Computed values

CuI, sheet by revPBE+D3(BJ) → E_vac − E_VBM 4.60 eV
BiAsSe₂Te, two-dimensional crystal, two layers, turned 180°, Te over Bi by HSEsol (remark: doubtful) → CBM depth below vacuum 5.38 eV
RbKNb2O6 (P4mm), 1 + 1 superlattice by BLYP (remark: doubtful) → hole conductivity effective mass (directional harmonic mean) 1.706 m0
MoSTe, two-dimensional crystal, two layers, turned 180°, Te over Mo by r2SCAN+rVV10 (remark: doubtful) → electron work function 6.02 eV
LaYO₃ (No. 156), 1 + 1 superlattice by MACE-MPA-0 (machine-learned potential) → V/N 15.3 Å3/atom
GeBi₂SeTe₃, two-dimensional crystal by rVV10 → formation energy -0.12 eV/atom
In₂AlGaAsSb₃ (No. 6), 2 + 2 superlattice by MACE-MPA-0+D3(BJ) (machine-learned potential) → formation energy -0.10 eV/atom
TiSe2, sheet, two layers, parallel, Se over Se by PBE+D3(BJ) → CBM depth below vacuum 5.65 eV